Computed values

gas-phase reaction GaCpCl2 → GaCl2 + Cp
functional: ωB97M(2)//PBE0-D3(BJ)
remark: not checked against measurements
DH_298 (bond dissociation enthalpy): 267.5 kJ/mol

Al₂O₃ on SiO₂ (both amorphous), O atom (bonded to 4 Al at 1.80 to 2.13 Å; 2.4 Å into the amorphous Al2O3 from the interface) in a stack
functional: PBEsol ΔSCF on HSE06 geometries
remark: atoms' shifts narrowly missed their lab check; one small model of the interface
O 1s core-electron binding energy shift (ΔCEBE), with the a-Al₂O₃ interior average set to zero: 0.02 eV
initial-state O 1s core-level shift with respect to the average line position inside the a-Al₂O₃: 0.28 eV
core-hole screening contribution to the O 1s shift with respect to the average line in the interior of the amorphous Al₂O₃: -0.26 eV

Al-terminated θ-CuAl₂(001) surface with one Al atom at 2.3 Å depth replaced by Cl, Cl does not stay on-site when relaxed
functional: BEEF-vdW on rescaled rev-vdW-DF2 geometries
remark: the same calculation in rev-vdW-DF2 missed its lab check on pure metals; metastable, as a structure with a displaced host atom lies over 1 eV lower
substitution energy of Cl for Al (Cl referenced to gas-phase HCl minus ½ H₂, Al to solid Al): 2.14 eV
energy change on moving the impurity to this site from an equivalent site 4.7 Å below the surface: 0.28 eV

HCHO adsorption on Ru/Si-terminated CsCl-type RuSi(110)
functional: rev-vdW-DF2
ΔZPE of adsorption: 0.09 eV
Bader net charge Q_ads: -0.97 e
work function change upon adsorption at one adsorbate per 0.97 nm²: 0.10 eV
upper end of the adsorbate's harmonic vibrational spectrum: 3011 cm^-1